Computed values

Compound & Symmetry & Case & Theory & Remark & Result \\
\hline
rhombohedral MgCdTe₂ & #160 & In_Mg defect, -2% (0001) biaxial strain ({111} of the parent cubic lattice), 1 out of 7 replaced & PBE & doubtful: it includes the strain energy of another functional's geometry & substitutional energy 1.5 eV \\
Cd3ZnS4 & P-43m & neutral Zn vacancy, 32-atom cell & r2SCAN & doubtful: the moment doesn't fit the electron count, so bands are partly filled on this k-mesh & total spin moment m_s of the cell 0.889 μ_B; highest spin moment of any atom 0.104 μ_B \\
tetragonal RhNiAl₂ & #123 & (110) face, 4.2 Å thin film & PET-OMat-S (machine-learned potential) & - & surface energy 1.7 J/m² \\
monoclinic Bi₂InSbS₂Te₄ & #6 & 2D slab, number of layers: 3 & HSE06@PBE & - & calculated E_g 0.7 eV \\